Calculated properties

monoclinic Ga<sub>4</sub>PN<sub>2</sub>Sb (Pm) | vdW-DF3-opt1 | density of states within about 0.2 eV of the Fermi level: 0.152 states/eV per atom